When gaseous CoO2 (name: cobalt dioxide) is calculated with binary-encounter-Bethe (BEB) theory on G0W0 levels//ωB97X-D3(BJ) (remark: not checked against measurements; a ground state's spin is unsure; spin-contaminated), the electron-impact total ionization cross section (TICS) at 100 eV is 6.60 Å², the electron-impact total ionization cross section (TICS) at 200 eV is 6.03 Å², the electron-impact total ionization cross section (TICS) at 500 eV is 4.06 Å² and the electron-impact total ionization cross section (TICS) at 1000 eV is 2.62 Å².